Calculated properties

| Formula | Symmetry | observed | Functional | Static dielectric constant ε0 |
|---|---|---|---|---|
| TaVO5 | P4/n | - | r2SCAN | 22.7 |
| Cs2PtI6 | Fm-3m | - | r2SCAN and r2SCAN+rVV10 | 7.4 |
| EuPS3 | P21/c | - | r2SCAN and HSE06 | 8.5 |
| NaNdS2 | R-3m | - | r2SCAN | 14.1 |
| Li2U3O7(PO4)2 | I41/amd | - | r2SCAN | 8.1 |
| Sr2CdAs2 | Cmc21 | - | r2SCAN and r2SCAN+rVV10 | 15.4 |
| ZnInAlSe4 | I-4 | - | r2SCAN and r2SCAN+rVV10 | 9.3 |
| Sr6(BP4O16)(PO4) | I-4c2 | - | r2SCAN | 10.6 |
| InRh5S8 | F-43m | - | PBEsol+U | 17.1 |
| AgZn2GaSe4 | I-42m | - | r2SCAN | 10.0 |
| NaTiO(AsO4) | P21/c | - | r2SCAN | 16.2 |
| CaTi(BO3)2 | R-3 | - | r2SCAN | 14.4 |
| SrSiP2 | I-42d | - | r2SCAN | 15.5 |
| KLiZnO2 | C2/m | - | r2SCAN | 9.5 |
| Sr2Nb2O7 | Cmc21 | static permittivity 42 (at 100 kHz) | r2SCAN | 48.9 |
| BaLa2Ti3O10 | Cmcm | - | r2SCAN | 76.5 |
| CaHPO3·H2O | P21/c | - | r2SCAN and r2SCAN+rVV10 | 6.2 |
| NH4V(NH3)O(PO4) | P21 | - | r2SCAN+U+rVV10 and HSE06 | 5.7 |
| germanium monoxide | P212121 | - | r2SCAN | 13.5 |
| BaB2S4 | Cc | - | r2SCAN | 9.0 |
| MnSb2F12 | P-1 | - | PBEsol+U | 4.5 |
| Bi2Se3 | C2/m | Bi2Se3 (R-3m): static permittivity 96 (in the basal plane, 298 K, free-carrier (Drude) part separated, infrared reflectance oscillator fit) | r2SCAN and r2SCAN+rVV10 | 44.8 |
| LuBi2O4I | P4/mmm | - | r2SCAN | 24.3 |
| AlNb3(AsO4)6 | R3 | - | r2SCAN | 12.1 |
| beta-bismuth monoiodide | - | - | r2SCAN and r2SCAN+rVV10 | 16.8 |
| La4NS3Cl3 | P63mc | - | r2SCAN | 16.3 |
| IrSiSe | P21/c | - | r2SCAN | 18.6 |
| HfZrS6 | Pm | - | r2SCAN and r2SCAN+rVV10 | 10.1 |
| Ag2RhF8 | C2/m | - | PBEsol+U | 8.6 |
| La6Al2GeS14 | P3 | - | r2SCAN | 16.7 |
| BiCu2AlSe4 | I-42m | - | r2SCAN and r2SCAN+rVV10 | 13.7 |
| CrO(PO4) | Pnma | - | r2SCAN+U and HSE06 | 7.1 |